DFT results

| crystal | symmetry | method | remark | magnetic moment [μB per atom] |
|---|---|---|---|---|
| tetragonal Y₅N₆ (yttrium nitride) | I4/mmm, No. 139 | r2SCAN | the magnetic order is undecided | 0.09 |